DFT results

Within RPBE, S at the Σ17 (410)[001] symmetric tilt grain boundary in fcc Cu (one solute atom per 0.79 nm²) (remark: the same calculation in r2SCAN missed its lab check) is found to have an impurity segregation energy from substitutional solution in bulk copper, energetically most favourable site (negative if bound) of -0.86 eV.